A Ti interstitial defect in 4H-SiC (4H, Q = +2, 2 unpaired e⁻, carrier–phonon scattering omitted, 1e20 cm⁻³ defects) was studied in HSE06 (partly with r2SCAN force constants) + T-matrix and Boltzmann transport (remark: the same calculation in r2SCAN missed its lab check on dopants that give free carriers; the defect's scattering is probably a little low; leaves out scattering by the defect's spin or reorientation; from a small supercell, whose images affect the defect strongly), where its mean phonon-defect scattering rate from the force-constant change alone (2 THz) equals 0.066 ns⁻¹, its mean phonon-defect scattering rate from the force-constant change alone (3 THz) equals 0.39 ns⁻¹, its mean phonon-defect scattering rate from the force-constant change alone (4 THz) equals 1.4 ns⁻¹, its mean phonon-defect scattering rate from the force-constant change alone (6 THz) equals 16 ns⁻¹, its mean phonon-defect scattering rate from the force-constant change alone (8 THz) equals 110 ns⁻¹ and its mean phonon-defect scattering rate from the force-constant change alone (12 THz) equals 170 ns⁻¹.

Within PBEsol (partly with r2SCAN force constants) + T-matrix and Boltzmann transport, Ag on Zn's site in wurtzite ZnO in P63mc (charge -1, no free-carrier scattering, 1e20 defects/cm³) (remark: the same calculation in r2SCAN missed its lab check on dopants that give free carriers; the defect's scattering is probably a little low; the longest shear waves are probably too slow; rough, as an atom is too loosely held to be harmonic) is found to have a mean phonon-defect scattering rate from the force-constant change alone (0.5 THz) of 0.20 ns⁻¹ and a mean phonon-defect scattering rate from the force-constant change alone (1 THz) of 33 ns⁻¹.

A Gd substitutional on In in ZB InAs (charge q = 0, n_def = 1×10²⁰ cm⁻³) was studied in HSE06 (partly with r2SCAN force constants) + T-matrix and Boltzmann transport (remark: the same calculation in r2SCAN missed its lab check), where its mean phonon-defect scattering rate from the force-constant change alone (0.5 THz) equals 0.25 ns⁻¹, its mean phonon-defect scattering rate from the force-constant change alone (1 THz) equals 9.5 ns⁻¹, its mean phonon-defect scattering rate from the force-constant change alone (1.5 THz) equals 73 ns⁻¹ and its mean phonon-defect scattering rate from the force-constant change alone (2 THz) equals 26 ns⁻¹.